DFT results

At the r²SCAN level, Sr2ReTcO6 [I4/m] shows a formation energy from the elements of -2.38 eV atom⁻¹.

According to r²SCAN, Ba1 Fe1 O6 Si2 [I4/mmm] has a formation energy from the elements of -2.79 eV atom⁻¹.